Calculated properties

1. intermetallic NbIr₂Co (space group Amm2): rMS-RPBEl density of states N(E) averaged over approximately EF ± 0.2 eV 0.579 states/eV per atom
2. intermetallic BaAgPb₆ (space group P4/mmm): DFT-HSE06 density of states N(E) averaged over approximately EF ± 0.2 eV 0.350 states/eV per atom
3. intermetallic TaW₄V₄ (space group I4/mmm): r²SCAN+rVV10 density of states N(E) averaged over approximately EF ± 0.2 eV 0.943 states/eV per atom
4. intermetallic NiAu₂CuIn₂ (space group P3m1): DFT-PBEsol density of states N(E) averaged over approximately EF ± 0.2 eV 0.312 states/eV per atom
5. intermetallic Ta₇Co (space group Im3̄m): MS-B86bl density of states N(E) averaged over approximately EF ± 0.2 eV 1.028 states/eV per atom
6. intermetallic Pt₇In₃ (space group C2/m), +1.6% strain along the [010] axis, no transverse cell relaxation: DFT-PBEsol density of states N(E) averaged over approximately EF ± 0.2 eV 0.572 states/eV per atom, strain-induced change in total energy 3.469 meV per atom, axial stress under uniaxial loading (tensile positive) 4.156 GPa
7. V3Mn4Si (space group R-3m), +1% uniaxial strain along [1-100]: DFT-PBEsol density of states N(E) averaged over approximately EF ± 0.2 eV 0.594 states/eV per atom, degree of spin polarisation around EF -43.06 %, maximum local spin moment 0.526 μB, strain-induced change in total energy 1.026 meV per atom, axial stress under uniaxial loading (tensile positive) 3.165 GPa
8. HgSnSTe (space group P4/mmm), at 2 GPa: DFT-PBEsol density of states N(E) averaged over approximately EF ± 0.2 eV 0.245 states/eV per atom, average Fermi velocity 8.289 10⁵ m/s
9. TiHfSSe₃ (space group Pm), [010]–[100] shear strain: +4.5%: OFR2 density of states N(E) averaged over approximately EF ± 0.2 eV 0.082 states/eV per atom
10. CrRu3 (space group Imm2): DFT-r2SCAN density of states N(E) averaged over approximately EF ± 0.2 eV 0.972 states/eV per atom, average Fermi velocity 4.164 10⁵ m/s
11. intermetallic PtCo₂Ni₂Al₅ (space group R3m): DFT-PBEsol density of states N(E) averaged over approximately EF ± 0.2 eV 0.653 states/eV per atom
12. La2OsIrSi4 (space group Amm2): OFR2 density of states N(E) averaged over approximately EF ± 0.2 eV 0.433 states/eV per atom
13. C15 Cr₂Nb, at a pressure of 4.5 GPa: DFT-r2SCAN density of states N(E) averaged over approximately EF ± 0.2 eV 1.006 states/eV per atom
14. bcc Ag: DFT-PBEsol density of states N(E) averaged over approximately EF ± 0.2 eV 0.279 states/eV per atom, average Fermi velocity 13.76 10⁵ m/s, stiffness matrix element C11 108.1 GPa, stiffness matrix element C12 119.0 GPa, stiffness matrix element C44 68.19 GPa
15. Ti2Ta5 (space group R-3m), -1% uniaxial strain along [11-20]: DFT-r2SCAN density of states N(E) averaged over approximately EF ± 0.2 eV 1.578 states/eV per atom, strain-induced change in total energy 0.639 meV per atom, axial stress under uniaxial loading (tensile positive) -1.213 GPa
16. Sn (space group R-3m): DFT-PBEsol density of states N(E) averaged over approximately EF ± 0.2 eV 0.538 states/eV per atom, average Fermi velocity 12.56 10⁵ m/s
17. magnesium lanthanum oxide (MgLa₃O) (space group Pm3̄m): WC density of states N(E) averaged over approximately EF ± 0.2 eV 0.781 states/eV per atom
18. intermetallic V₇Mo (space group P4/mmm): DFT-r2SCAN density of states N(E) averaged over approximately EF ± 0.2 eV 1.496 states/eV per atom
19. tantalum carbide (Ta₂C) (space group I4/mcm): DFT-HSE06 density of states N(E) averaged over approximately EF ± 0.2 eV 0.371 states/eV per atom
20. intermetallic Zr₃W₂ (space group I4/mmm), +1.6% strain along the [001] axis, no transverse cell relaxation: r²SCAN+SOC density of states N(E) averaged over approximately EF ± 0.2 eV 1.422 states/eV per atom, strain-induced change in total energy 2.130 meV per atom, axial stress under uniaxial loading (tensile positive) 2.090 GPa
21. tin niobium telluride (Sn₂NbTe₄) (space group C2/m): TM density of states N(E) averaged over approximately EF ± 0.2 eV 0.549 states/eV per atom
22. Cd₄SnSe₄Te (space group R3m): DFT-PBEsol density of states N(E) averaged over approximately EF ± 0.2 eV 0.136 states/eV per atom
23. Au5GaP (space group P4/mmm): DFT-PBEsol density of states N(E) averaged over approximately EF ± 0.2 eV 0.329 states/eV per atom
24. intermetallic V₂Ni (space group I4/mcm): DFT (LDA) density of states N(E) averaged over approximately EF ± 0.2 eV 1.213 states/eV per atom
25. intermetallic Y₂ZrIr₃ (space group P4/mmm): DFT-HSE06 density of states N(E) averaged over approximately EF ± 0.2 eV 0.296 states/eV per atom
26. MnIr2Sn4 (space group R-3m): PBEsol+SOC (remark: not the ground state) density of states N(E) averaged over approximately EF ± 0.2 eV 0.680 states/eV per atom, maximum local spin moment 3.246 μB, maximum magnitude of the site-projected orbital moment 0.027 μB
27. intermetallic TaRhCu₄ (space group F4̄3m): DFT-PBEsol density of states N(E) averaged over approximately EF ± 0.2 eV 0.315 states/eV per atom
28. Sc₄BAs₂ (space group I4/mmm), with the lattice vectors of Sc₄BSb₂: DFT-r2SCAN density of states N(E) averaged over approximately EF ± 0.2 eV 0.702 states/eV per atom
29. intermetallic Sc₃PtCu₂ (space group P4/mmm): optB88-vdW+SOC density of states N(E) averaged over approximately EF ± 0.2 eV 0.763 states/eV per atom
30. intermetallic Hg₇Al (space group Fm3̄m): DFT-HSE06 density of states N(E) averaged over approximately EF ± 0.2 eV 0.291 states/eV per atom, stiffness matrix element C11 10.41 GPa, stiffness matrix element C12 23.85 GPa, stiffness matrix element C44 2.60 GPa
31. intermetallic Rh₄CuAl₅ (space group P4/mmm), -2.4% equibiaxial strain in (001): DFT-r2SCAN (remark: doubtful) density of states N(E) averaged over approximately EF ± 0.2 eV 0.236 states/eV per atom
32. niobium tantalum carbide (Nb₂TaC₂) (space group C2/c): r²SCAN+D3(BJ)-ATM density of states N(E) averaged over approximately EF ± 0.2 eV 0.363 states/eV per atom